Simulation summary

We ran LAK ΔSCF on r²SCAN geometries on a Ta atom (bonded to 1 O at 1.77 Å and 5 N at 2.12 to 2.38 Å; bonded to the added O; in the electrode's outer plane) at interstitial O (2.0 Å into the amorphous Al2O3 from the electrode's outer plane) in a stack of amorphous Al2O3 capacitor with TaN(001) electrodes and 4.8 excess O atoms per nm² (remark: atoms' shifts narrowly missed their lab check; one small model of the interface; the stack has a lower, rebuilt form; includes a wider rearrangement of the stack; atoms move off their sites) and found that its Fermi-referenced Ta 4f binding energy of the solid minus the vacuum-referenced value for TaF5 gas is -10.80 eV and its Ta 4f core-level shift relative to the mean binding energy inside the defect-free electrode is 0.84 eV.